Calculated properties

HISS gives O vacancy with added N near the amorphous Al$_2$O$_3$/amorphous InGaZnO$_4$ interface (2.0 Å into the amorphous Al2O3 from interface 2) (remark: one site in one model; a metastable level in HSE06; the passivant doesn't stay bonded at the defect; includes a wider rearrangement of the stack; an unsure charge correction; its depth differs with its charge; the same calculation in HSE06 missed its lab check) a thermodynamic charge-state transition energy (+4/+3) measured from the valence band top of amorphous InGaZnO$_4$ of 3.40 eV.
DFT-HSE06 predicts that interstitial O near the interface of amorphous HfO2 on amorphous InGaZnO4 (3.8 Å into the amorphous HfO2 from interface 1, bonded to 3 Hf at charge +2, bonded to 1 Ga + 2 Hf + 1 In at charge -2) (remark: one site in one model; the defect moves or rebonds away from this site; not converged with the cell's size; this method missed its lab check) has a thermodynamic charge-state transition energy (+2/0) measured from the valence band top of amorphous InGaZnO$_4$ of 1.59 eV, an E$_C$ − E$_t$ (+2/0, a-InGaZnO$_4$) of 1.03 eV, a thermodynamic charge-state transition energy (+2/0) measured from the valence band top of amorphous HfO$_2$ of 1.28 eV and an E$_C$ − E$_t$ (+2/0, a-HfO$_2$) of 4.27 eV.
TASK predicts that O-site N with added H close to the a-SiO$_2$/a-InGaZnO$_4$ interface (6.3 Å into the amorphous InGaZnO4 from interface 2) (remark: one site in one model; a metastable level in HSE06; includes a wider rearrangement of the stack; an unsure charge correction; the same calculation in HSE06 missed its lab check) has a thermodynamic charge-state transition energy (+2/+1) measured from the valence band top of amorphous InGaZnO$_4$ of 1.38 eV.